In$_2$La$_3$O$_{12}$Sr$_2$Ta in P$\bar{1}$, no. 2 | r²SCAN with spin-orbit coupling, ΔSCF scaled to measurement | A-band excitation energy of Bi(III): 3.34 eV
F$_4$La$_2$LiO$_8$Ta$_2$Y in C2/c, no. 15, ion: Bi3+ | r²SCAN with spin-orbit coupling, ΔSCF scaled to measurement | A-band excitation energy of Bi(III): 4.78 eV